DFT results

When Mo growth on Mo(110) by thermal ALD, half-cycle A: Mo(CH2CHCH2)4, half-cycle B: (CH3)2NNH2 (doses: 10 Pa for 2 s then 100 Pa for 10 s, with 5 s purges) is calculated with a mean-field microkinetic model on r2SCAN+rVV10//rev-vdW-DF2 (worse than guessing on published processes) (remark: this model missed its lab check; the precursor already loosens a ligand as it lands; the model has no sink for the precursor's carbon, so any that stays limits growth; saturation is unsure, as dense layers rebuild the surface; no growth of Mo, with solid C favoured; that may be false, as this functional puts deposition too far uphill; not yet steady), the net Mo growth per cycle at 200 °C is 0.00 atoms/nm².